Computed values

| formula | symmetry | case | theory | remark | result | experimental value |
|---|---|---|---|---|---|---|
| monoclinic Fe3Si4 | C2/m, No. 12 | (010) surface plane, 9.0 Å thick film | PBEsol | doubtful: the cells may be in different spin or electronic states, so their differences needn't come from the stated change | workfunction 4.74 eV | - |
| Cs4Cl3Br | I4/mmm | - | PBEsol | - | enthalpy of formation -2.00 eV per atom | - |
| orthorhombic La3Al3Ga | Imm2, No. 44 | - | r2SCAN | - | average distance from Al to its 2 nearest neighbors 2.581 Å | - |
| Rh (rhodium) | - | Si on a lattice site (SiRh), 1 out of 27 | r2SCAN | - | energy of substitution -1.41 eV | - |
| rhombohedral AlBAs2 | R3m, No. 160 | (11-20) surface plane, 9.2 Å thick film | optB88-vdW | - | E_vac − E_VBM 5.18 eV | - |
| orthorhombic Ta2NbW2Mo2 | Amm2, No. 38 | - | HISS | doubtful: it includes the strain energy of another functional's geometry | mixing energy relative to Ta3W2Mo2 and Nb3W2Mo2 in the Fmmm structure 0.529 meV/atom | - |
| Cs4Au2Cu2TeSe2S | P1 | - | PET-OMAD-S (machine-learned potential) | - | transverse acoustic velocity v_T in polycrystalline form 1.103 km/s; θ_D from elastic constants 109.9 K | - |
| hexagonal YbAgGe | P-62m, No. 189 | - | HSE12 | - | calculated band gap 0.00 eV | band gap 0 eV (ZrNiAl type, a metal, no gap) |